Simulation summary

Substitutional Ca on the Al site paired with substitutional B on the Al site in aluminum nitride (spin-1/2 center with charge 0, near-Cs symmetry) was studied in PBEsol on HSE06 geometries, where its net spin on all the Al atoms equals 0.02 electrons, its net spin on all the B atoms equals 0.00 electrons, its net spin on all the Ca atoms equals 0.00 electrons and its net spin on all the N atoms equals 0.98 electrons.
Within DD-PBE0 on HSE06 geometries, a missing Al atom paired with substitutional Hf on the Al site in α-alumina (spin-1/2 center with charge -1 and roughly C1 symmetry) is found to have a net spin on all the Al atoms of -0.02 electrons, a net spin on all the Hf atoms of 0.00 electrons and a net spin on all the O atoms of 1.02 electrons.